DFT results

We ran r2SCAN+rVV10 on the etch step (*Ge)(*Si)GeH2 → the surface without it + GeH2(g) (GeH2 leaving; once the site has reacted with 1 H2) on (2×1) Si0.5Ge0.5(100) with one hydrogen atom chemisorbed on each atom of the surface dimers (at the Ge that starts bonded to H at 1.53, H at 1.54, Si at 2.39 and Ge at 2.43 Å, whose 2.39 Å bond breaks, whose 2.43 Å bond breaks, 1.22 nm² cell) (remark: its k-points omit Γ, so the gap may be too wide; one random arrangement of the alloy) and found that its slab valence band maximum (VBM) including surface states, relative to vacuum, before reaction is -5.07 eV, its energy of the lowest unoccupied state of the initial slab, referenced to vacuum is -3.31 eV, its slab HOMO energy vs. vacuum after reaction, with any gas-phase product removed is -5.17 eV and its E_LUMO of the reacted slab (E_vac = 0, any gas product removed) is -4.46 eV.

We ran r2SCAN on r2SCAN+rVV10 geometries on one HF molecule in carbon-bridged OSG (SiCOH) with bridging CH2:O = 1:3 (model Si32C16O48H32) (at one cell's bottleneck, in a ring of 11 Si, 5 C and 6 O atoms, centred 1.52 Å from the nearest atom of the undisturbed glass, closest contact F to H 2.17 Å) (remark: not checked against measurements; the glass is a bond-switching model) and found that its permeation activation energy EP (maximum along the most favorable pathway through the glass, measured from the free gas) is -0.02 eV and its percolation barrier for diffusion through the glass, measured from the deepest site is 0.45 eV.

When Al(hfac)Cl adsorbed on Al/Cu-terminated θ-CuAl2(101) (hfac: hexafluoroacetylacetonate) is calculated with rev-vdW-DF2, the longest intra-adsorbate O-C bond length is 1.45 Å, the longest C-C bond length in the adsorbate is 1.53 Å and the longest intra-adsorbate C-F bond length is 1.36 Å.

When an O vacancy near the interface of SiO2 on Si(001) (model 3) (5.6 Å into the amorphous SiO2 from interface 1) is calculated with HISS (remark: one site in one model; one charge is only metastable; includes a wider rearrangement of the stack; the same calculation in HSE06 missed its lab check), the thermodynamic transition level ε(+1/0) relative to the Si valence band maximum is -1.32 eV.

We ran LAK on r2SCAN geometries on an O atom (bonded to 1 Ga and 3 Zn; 3.02 Å from the defect) at an O vacancy holding one H (charge +1; as H on metal; the missing O was bonded to 1 Ga and 2 Zn; nearest metals Ga at 1.8 Å, Zn at 1.9 Å, Zn at 2.6 Å, Zn at 3.4 Å and Ga at 3.4 Å) in amorphous Ga-Zn oxide (Ga:Zn = 1:2) (remark: such values missed their lab check; a learned potential made the glass; the sign means little, as η is near 1) and found that its electric quadrupole coupling constant C_Q of the O-17 nucleus is 2.29 MHz.

When a gain peak (mostly the rock of CH3 bonded to C) in the infrared difference spectrum (after less before, reacting groups only, field normal to the surface, 20 cm-1 line width) of the step O-H* + Si(OEt)4 → O-Si(OEt)3* + EtOH on amorphous InGaZnO4 slab bearing 6.9 OH per square nanometer of surface (A_cell = 1.2 nm²) is calculated with r2SCAN+rVV10 (remark: such values missed their lab check in r2SCAN+rVV10; one small patch, and a learned potential made the glass; the product may have lower forms), the harmonic frequency is 1185 1/cm.

We ran r²SCAN on an In atom (bonded to 5 O; 2.94 Å from the defect) at interstitial H (charge -1; as a hydroxyl; nearest metals Zn at 2.4 Å, Zn at 2.4 Å, Ga at 2.8 Å, In at 2.9 Å and Ga at 3.0 Å) in amorphous In-Ga-Zn oxide (In:Ga:Zn = 2:1:1) (remark: such values missed their lab check, which had only other elements; a learned potential made the glass; it may ionize in a larger cell; metals trap two of the electrons, and in HSE06 such forms are almost never as stable as charge +1) and found that its ¹¹⁵In quadrupolar coupling constant C_Q is -351 MHz and its EFG tensor asymmetry is 0.33.

When the aqueous equilibrium [Sn(C2H8NO)(OH)(H2O)3]²⁺ + C2H7NO ⇌ [Sn(C2H8NO)2(OH)2]²⁺ + 2 H2O (ligand, in any protonation state: ethanolamine) is calculated with ωB97M-V/SMD//B3LYP-D4 with no outer waters (remark: this method missed its lab check; the method's mean absolute error on like measurements is 9.3 log units), the log K for binding at 25 °C is 6.5 and the standard Gibbs free energy of reaction at 25 °C is -37.4 kJ/mol.

We ran transition-state theory on r2SCAN+rVV10 on one Kr atom in a-Si:H supercell of composition H12Si108 (hydrogen atomic fraction 10%) (at one cell's bottleneck, in a ring of 11 Si atoms, centred 0.69 Å from the nearest atom of the undisturbed glass, closest contact Kr to H 2.38 Å) (remark: not checked against measurements; a learned potential made the glass; uncertain by an order of magnitude or more; a real film may be far more permeable) and found that its common logarithm of that cell's permeation coefficient in mol/(m s Pa) for a dilute gas at 25 °C is -77.4, its common logarithm of that cell's permeation coefficient in mol/(m s Pa) for a dilute gas at 200 °C is -54.1 and its common logarithm of that cell's permeation coefficient in mol/(m s Pa) for a dilute gas at 400 °C is -42.4.

When the HCHO* → CH2* + O* step on the (0001) facet of Ru precovered with 1.3 COD per nm² (1.59 nm² cell, cod: 1,5-cyclooctadiene) is calculated with rev-vdW-DF2 (remark: this method missed its lab check on clean surfaces' barriers; any barrier to entering the layer is left out), the TS energy vs. gas-phase reactant is -0.57 eV.

We ran HSE06 on a zirconium–vacancy defect pair (Zr_{Hf}–v_{O}) in baddeleyite-type hafnium dioxide (charge -1, spin 1/2, on the O site with 4 Hf at a mean 2.20 Å, about C1 symmetry, nucleus: O with 2 Hf at 2.00 to 2.08 Å and 1 Zr at 2.12 Å, 2.12 Å from the atom with the most spin) and found that its oxygen-17 hyperfine interaction tensor eigenvalue closest to zero is 2.42 MHz, its principal component of A(¹⁷O) with the second-largest magnitude is 2.78 MHz, its oxygen-17 hyperfine interaction tensor eigenvalue farthest from zero is -7.50 MHz and its core spin-polarisation contribution to A_iso(¹⁷O) is 2.01 MHz.

When O-site N in amorphous Ga-Zn mixed oxide ([Ga]:[Zn] = 1:1) (per-site values, averaged) is calculated with r²SCAN (remark: a learned potential made the glass; not checked against measurements, and a related check on crystals missed; a single hole may be bound too weakly), the correlation energy U including structural relaxation is 0.65 eV.

We ran B2GP-PLYP-D3(BJ)//ωB97X-D3(BJ) on gaseous CrCp(CO)(NO) (name: carbonyl(cyclopentadienyl)(nitrosyl)chromium) (remark: not checked against measurements; a ground state's spin is unsure) and found that its adiabatic ionization energy is 7.02 eV.

We ran ωB97X-D3(BJ) on gaseous YCl2(OSiMe3)⁻ (doublet, anion of: dichloro(trimethylsiloxo)yttrium) and found that its Hirshfeld atomic charge of Y is 0.23 e, its Hirshfeld charge on each Cl atom is -0.39 e, its Hirshfeld q(OSiMe3) is -0.44 e, its unpaired spin population on yttrium from Hirshfeld analysis is 0.93, its Hirshfeld spin density on each chlorine atom is 0.02 and its Hirshfeld spin population on the trimethylsiloxy ligand is 0.03.

When the band of the antisymmetric Hf-N stretch of NH2 bonded to Hf (2 modes per cell) at the reacting site before the step N-H* + N-Hf(NH2)3* → (N)2Hf(NH2)2* + NH3 (earlier: HfCl4 binds at N-H and loses Cl as HCl, then NH3 replaces the grafted group's Cl with NH2, releasing HCl (three times)) on (10-10) face of AlN whose topmost Al atoms each carry one NH2 and whose topmost N atoms each carry one H (A_cell = 0.9 nm²) is calculated with r2SCAN+rVV10 (remark: less sure, as it couples to atoms that were held), the intensity-weighted mean harmonic frequency is 538 1/cm and the harmonic wavenumber ν̃ of the deuterated analogue (D instead of H) is 448 1/cm.

We ran r²SCAN on Ag (space group Fm-3m) (in tension along [100], other stresses relaxed) and found that its transverse strain ε_[010] under an applied tensile strain of 1% is -0.4 %, its transverse strain ε_[010] under an applied tensile strain of 2.5% is -1.0 %, its transverse strain ε_[010] under an applied tensile strain of 5% is -1.9 %, its transverse strain ε_[010] under an applied tensile strain of 7.5% is -2.7 % and its transverse strain ε_[010] under an applied tensile strain of 10% is -3.3 %.

We ran HSE06 on a vacancy of Te next to interstitial H in zinc-blende CdTe (space group F-43m) (in its lowest form at each charge) (remark: not checked against measurements) and found that its trace of the relaxation volume tensor for q = +1, EF at the VBM is 0.5 Å3, its relaxation volume for q = +1, EF at the CBM is 14.2 Å3, its lowest (most negative or least positive) strain derivative of the formation energy among defect orientations, (001) biaxial tension, charge state +1, Fermi level at the valence band maximum is -21 meV/%, its (dE_f/dε_∥)_max over orientations, (001) biaxial strain, tension positive, q = +1, EF = E_VBM is 39 meV/%, its rate of change of the formation energy with uniaxial-stress tensile strain along [110], q = +1, Fermi energy at the valence band edge, lowest value over orientations is -15 meV/% and its strain coefficient of the formation energy (tension positive) for uniaxial loading along [110] with free lateral relaxation, most positive over orientations, charge +1, Fermi level at EV is 54 meV/%.

When Sr on Zr's site next to Ta on Zr's site in monoclinic ZrO2 (space group P21/c) (charge -2, spin 1/2, about C1 symmetry) is calculated with PBEsol on HSE06 geometries, the total net spin on oxygen atoms is 0.28 electrons, the total net spin on strontium atoms is 0.00 electrons, the total net spin on tantalum atoms is 0.46 electrons and the total net spin on zirconium atoms is 0.26 electrons.

We ran LAK on r2SCAN geometries on a Ga atom (bonded to 4 O; 3.70 Å from the defect) at interstitial H (charge -1; as H on metal; nearest metals Ga at 1.6 Å, Zn at 1.8 Å, Zn at 3.0 Å, Ga at 3.4 Å and Ga at 3.4 Å) in a-Ga-Zn-O (cation ratio Ga:Zn = 2:1) (remark: such values missed their lab check; a learned potential made the glass; usually not the lowest form at this charge) and found that its C_Q(⁷¹Ga) is -14.9 MHz.

When a Ga atom (bonded to 4 O; to 5 O without the defect; 3.41 Å from the defect) at interstitial H (charge -1; as H on metal; nearest metals Ga at 1.6 Å, Ga at 1.9 Å, Ga at 2.9 Å, Ga at 3.0 Å and Ga at 3.4 Å) in amorphous Ga2O3 is calculated with r²SCAN (remark: such values missed their lab check; a learned potential made the glass; usually not the lowest form at this charge; includes a lasting rearrangement of the glass), the C_Q(⁷¹Ga) is 17.0 MHz and the EFG tensor asymmetry is 0.48.

When an arsenic–indium defect pair (As_{Ge}–In_{Ge}) in diamond-cubic germanium (space group Fd-3m) (at the measured lattice, charge 0, atom: In with 3 Ge at 2.55 to 2.56 Å and 1 As at 2.62 Å, part of the defect) is calculated with HSE06 ΔSCF on r2SCAN geometries (remark: such values missed their lab check, which had only other elements; one k-point can split like atoms by about 0.3 eV), the In 3d core-level binding energy shift relative to substitutional In on the Ge site in charge state -1 is 0.51 eV.

When the Si_Mo–F_Mo pair (with F off-center) in Mo (molybdenum) (space group Im-3m) (supercell of 108 sites, pair distance 2.65 Å, ideal sites 2.73 Å apart, no shared host neighbours, F with 4 neighbouring Mo) is calculated with RPBE on rescaled r2SCAN geometries (remark: the same calculation in r2SCAN missed its lab check on indium's pairs in Cu and Ag; may include binding to the vacancy beside F), the Eb (positive if bound) is 0.310 eV.

When a Ga atom (bonded to 4 O at 1.84 to 1.92 Å) in non-crystalline In–Ga–Zn oxide with [In]:[Ga]:[Zn] = 2:3:1 (melt-quench model no. 5, without defects) is calculated with r²SCAN (remark: such values missed their lab check; a learned potential made the glass), the C_Q(⁷¹Ga) is -11.5 MHz and the EFG tensor asymmetry is 0.80.

We ran optB88-vdW//rev-vdW-DF2 on CH3CH(CH3)OH adsorbed on Rh(111) precovered with 3.0 CH2CHCH2 per nm² (1.01 nm² cell) (remark: the same calculation in rev-vdW-DF2 missed its lab check on clean surfaces; it binds differently on the clean surface) and found that its adsorption energy difference from the bare surface (positive if weaker) is 0.10 eV.

We ran HSE06 on a zinc–vacancy defect pair (Zn_{In}–v_{In}) in cubic indium sesquioxide (6-fold O-coordinated In site (mean distance 2.18 Å) and 6-fold O-coordinated In site (mean distance 2.19 Å), total magnetic moment 4 μB for q = +2 and 3 μB for q = +1) (remark: the same atoms are lower as another defect; the spin is unsure; the host also self-traps holes; such energies were too low in their lab check) and found that its vertical excitation energy from the VBM to the defect level, initial charge state +2 is 1.51 eV.

We ran r2SCAN+rVV10+SOC on an adatom of Ni on free-standing monolayer MoS2 (2H) under 4% biaxial tension (remark: such values missed their lab check) and found that its (+1/0) CTL above the VBM is -0.22 eV, its (+1/0) CTL below the CBM is 1.09 eV and its vacuum-referenced (+1/0) charge transition level is -6.12 eV.

When a shorted capacitor of polar (Pca21) HfO2 (111) between Ru(0001) electrodes (6 cation planes thick, hcp Ru strained to fit the film, abrupt single-domain model, polarization counted from cubic fluorite, with 1 O removed for each outermost cation at its top interface) is calculated with PBEsol with a finer k-mesh on r2SCAN+rVV10 geometries (remark: not checked against measurements), the [E(P↑) − E(P↓)]/A is 0.29 J m⁻².

We ran r²SCAN on P on N's site next to a vacancy of N in wurtzite GaN (space group P63mc) (net spin 1 μB at charge 0 and 0 μB at charge -1) (remark: such energies were too low in their lab check) and found that its vertical optical ionization energy, electron to the conduction band, initial charge state -1 is 0.73 eV and its vertical optical emission energy, defect to valence band, charge -1 before capture is 1.63 eV.

When the etch step *TiCl2 + HCl(g) → *TiCl2-Cl + H (on 1 O), where Cl is shared with Ti (HCl splitting its H-Cl bond) on chlorine-covered rutile TiO2(110) with 2.6 on-top and 2.6 bridge-site Cl atoms per nm² (site with one Ti having initial d(Ti–O) = 1.83, 1.84, 1.96, 2.01 Å and d(Ti–Cl) = 2.47, 2.50 Å, cell area 1.15 nm²) is calculated with rev-vdW-DF2//r2SCAN+rVV10 (remark: not checked against measurements; a higher saddle may lie on the way; includes the strain of a crowded layer; other bonds change too; sensitive to the slab's thickness; the product isn't quite the equation's; the saddle covers only a later part of the step; the saddle covers only part of the step), the barrier height for the reverse reaction is 0.75 eV.

We ran RPBE//rev-vdW-DF2 on the reaction AlH(CH3)2* → Al(CH3)2* + H* on Al/Co-terminated CoAl(110) precovered with 6.6 CH3 per nm² (0.91 nm² cell) (remark: the layer rearranges into a higher form than its reference, and a lower one may exist) and found that its forward activation barrier from the adsorbed reactant is 0.01 eV.

When interstitial H near the Al2O3/In-terminated InP(001) interface (1.7 Å into the InP from interface 2, the lower cation-terminated (001) face of InP against Al2O3, bonded to 1 P at charge +1, bonded to 1 P at charge -1) is calculated with HISS (remark: one site in one model; its depth differs with its charge; the same calculation in HSE06 missed its lab check), the effective correlation energy U_eff at charge state 0 is -0.25 eV.

When C on Al's site next to Si on Al's site in alpha-Al2O3 (space group R-3c) (in its lowest form at each charge) is calculated with DD-r2SCAN (remark: not checked against measurements), the lowest eigenvalue of the elastic dipole tensor in charge state 0 (positive for lattice expansion) is -8.9 eV, the intermediate eigenvalue of the elastic dipole tensor in charge state 0 (positive for lattice expansion) is -8.9 eV and the largest principal value of the elastic dipole tensor in charge state 0 (positive for lattice expansion) is 0.2 eV.